Simulation summary

At the r2SCAN level, Y3Fe4Al2 (P-1) shows an elastic shear modulus of 53 GPa and an E of 131 GPa.
At the r2SCAN level, the V6MnGa(10-17) surface (R-3m) shows a workfunction of 3.8 eV.